Calculated properties

We ran r²SCAN+U on BaMnF5 (P212121) and found that its mass density is 4.79 g/cm³ and its formation energy with respect to competing phases is -27 meV per atom.

We ran r2SCAN meta-GGA on Fe3Pt (#187) and found that its net magnetization is 0.00 μ_B/atom. As measured, Fe3Pt (Cu3Au (L1_2) type, ordered, Pm-3m) has a saturation moment per atom of 2.2 μB (extrapolated to 0 K, magnetization).

When the (11-26) surface of SrCu2Ga (R-3m) is calculated with r2SCAN meta-GGA, the vacuum work function is 3.25 eV.

When SiP (P63/mmc) is calculated with r2SCAN meta-GGA, the incompressibility is 32 GPa.

When Li2AgF6 (#136) is calculated with r2SCAN meta-GGA, the mass density is 3.88 g/cm³, the formation energy with respect to competing phases is -3 meV per atom and the cohesive energy is 3.22 eV per atom.

We ran r2SCAN meta-GGA on VTcGa (#123) and found that its rigidity modulus is 64 GPa and its Young's modulus (Y) is 172 GPa.

When pyrochlore neodymium zirconate is calculated with r2SCAN meta-GGA (remark: 4f moments left out), the net magnetization is 0.00 μ_B/atom.

We ran HSE06 fit to orders on nickel selenate (NiSeO4) (#63) (transition: Néel) and found that its mean-field T_N from exchange constants fitted to magnetic orderings in HSE06 is 31 K, its Curie–Weiss temperature ΘCW from a spin-model fit to HSE06 energies of magnetic orders is -45 K, its width of the magnon spectrum from mapping HSE06 energies of magnetic orders onto a spin model is 12 meV and its HSE06 magnon velocity vm by the energy-mapping method is 6.3 km s⁻¹.

When Na2MgGeTe4 (I-4) is calculated with r2SCAN meta-GGA, the calculated band gap Eg is 1.40 eV.

When Zr3V2Ge3 (#193) is calculated with r2SCAN meta-GGA, the net magnetization is 0.00 μ_B/atom.

When AgSnF6 (#2) is calculated with r2SCAN meta-GGA, the mass density is 4.87 g/cm³, the formation energy with respect to competing phases is -33 meV per atom and the cohesive energy is 3.56 eV per atom.

We ran r2SCAN meta-GGA on Na3Sr3GaAs4 (P63mc) and found that its incompressibility is 36 GPa.